We ran r2SCAN+rVV10 on tetragonal NbIr(101) grown on orthorhombic germanium selenide (100) (remark: this method failed a lab check: work of separation) and found that its work of separation is 2.01 J/m².

When P42/mnm TaO2(110) on Fm-3m TiC(100) is calculated with r2SCAN+rVV10, the work of separation is 1.16 J/m², the shortest distance across is 2.04 Å and the contact potential is 0.276 eV.

When orthorhombic molybdenum trioxide (100) grown on tetragonal copper indium sulfide (110) is calculated with r2SCAN+rVV10, the work of separation is 0.456 J/m², the shortest distance across is 2.01 Å and the interface dipole is 1.43 eV.

We ran r2SCAN+rVV10 on gold(001) on top of C-terminated ditungsten carbide (110) and found that its work of separation is 2.24 J/m², its work of adhesion (at most twice the metal's surface energy) is 2.24 J/m², its contact angle is 52.4 degrees and its spacing is 2.02 Å.

When rhombohedral strontium nitride bromide (0001) grown on tetragonal copper indium sulfide (101) is calculated with r2SCAN+rVV10, the work of separation is 0.540 J/m², the shortest distance across is 2.67 Å and the interface dipole is -0.191 eV.

We ran r2SCAN+rVV10 on tungsten(111) [Im3̄m] grown on trigonal CaMg₂Sb₂(0001) (remark: this method failed a lab check: work of separation) and found that its work of separation is 2.73 J/m².

When monoclinic Ni₃Sn₄(201̄) grown on cubic iron(110), coincidence cell 2 is calculated with r2SCAN+rVV10, the work of separation is 3.64 J/m², the shortest distance across is 2.40 Å and the contact potential is -0.631 eV.

When Pnma CaTiO3(010) on Pna21 CdP2(110), fit 3 is calculated with r2SCAN+rVV10, the work of separation is 0.725 J/m², the shortest distance across is 2.33 Å and the interface dipole is -0.0463 eV.

When P2/c GdTaO4(001) on Pnma CaTiO3(010) is calculated with r2SCAN+rVV10, the work of separation is 2.04 J/m², the shortest distance across is 2.09 Å and the interface dipole is 3.18 eV.

We ran r2SCAN+rVV10 on tetragonal NbGa₃(101) grown on tetragonal copper aluminum disulfide (101) (remark: this method failed a lab check: work of separation) and found that its work of separation is 1.57 J/m².

When cubic lead selenide (111) grown on tetragonal barium triselenide (100) is calculated with r2SCAN+rVV10, the work of separation is 0.503 J/m², the shortest distance across is 2.44 Å and the interface dipole is -1.13 eV.

When Pm-3n Mo3Si(100) on R-3 CaMgC2O6(10-14) is calculated with r2SCAN+rVV10 (remark: this method failed a lab check: work of separation), the work of separation is 0.789 J/m².

When tetragonal AlGaAs₂(001) [zincblende (100)] grown on cubic sodium chloride (100) is calculated with r2SCAN+rVV10, the work of separation is 0.402 J/m², the shortest distance across is 2.94 Å and the interface dipole is 1.06 eV.

We ran r2SCAN+rVV10 on cubic iridium(110) grown on orthorhombic calcium metaniobate (100) (remark: this method failed a lab check: work of separation) and found that its work of separation is 0.847 J/m².

We ran r2SCAN+rVV10 on R32 Ni3S2(10-11) on Pnma NiGe(001) and found that its work of separation is 1.56 J/m², its shortest distance across is 2.27 Å and its contact potential is 0.189 eV.

We ran r2SCAN+rVV10 on cubic ScAuSn(110) grown on cubic gallium arsenide (110) and found that its work of separation is 1.40 J/m², its shortest distance across is 2.58 Å and its interface dipole is -0.207 eV.

We ran r2SCAN+rVV10 on hexagonal beryllium(101̄0) grown on tetragonal Si₃Ge(112) [diamond structure (110)], coincidence cell 3 (remark: this method failed a lab check: work of separation) and found that its work of separation is 2.20 J/m².

When cubic lead selenide (100) grown on rhombohedral LaCuO₂(011̄2) is calculated with r2SCAN+rVV10, the work of separation is 0.577 J/m², the shortest distance across is 2.39 Å and the interface dipole is 0.538 eV.

We ran r2SCAN+rVV10 on orthorhombic Hf₃AlN(001) grown on orthorhombic ScAlN₂(100) [wurtzite (11-20)] (remark: this method failed a lab check: work of separation) and found that its work of separation is 2.53 J/m².

When R-3m Bi3Se4(0001) on P63/mmc Hf(0001) is calculated with r2SCAN+rVV10, the work of separation is 3.11 J/m², the shortest distance across is 2.60 Å and the contact potential is 0.0957 eV.

We ran r2SCAN+rVV10 on cubic lithium sulfide (111) grown on tetragonal zirconium silicate (100) and found that its work of separation is 0.538 J/m², its shortest distance across is 1.97 Å and its interface dipole is -1.50 eV.

When monoclinic CuAl(112̄) grown on cubic ScPdSb(110) is calculated with r2SCAN+rVV10 (remark: this method failed a lab check: work of separation), the work of separation is 2.21 J/m².

We ran r2SCAN+rVV10 on monoclinic hafnium tritelluride (001) grown on hexagonal palladium monotelluride (101̄0) and found that its work of separation is 0.351 J/m², its shortest distance across is 3.21 Å and its contact potential is 0.0652 eV.

We ran r2SCAN+rVV10 on cubic LiAlGe(110) grown on monoclinic gallium oxide (100) and found that its work of separation is 0.823 J/m², its shortest distance across is 1.87 Å and its interface dipole is 0.00427 eV.